crystal & space group & theory & result \\
\hline
AgCuZnSiTe$_{4}$ & I$\bar{4}$, No. 82 & r2SCAN & theoretical density 5.70 g/cm3; decomposition energy ΔE$_{d}$ (compound minus competing phases) 26 meV per atom; cohesive energy of the solid 2.96 eV atom⁻¹ \\
hexagonal Laves phase WBe$_{2}$ & - & Eliashberg theory (on r²SCAN's linear response, with PBEsol's spin-orbit correction) & intrinsic coherence length ξ$_{0}$ (r²SCAN, SOC-corrected where applicable) 114 nm; λ × mean-squared phonon energy 1229.5 meV²; ω$_{log}$ (r2SCAN, with any SOC correction) 36.7 meV \\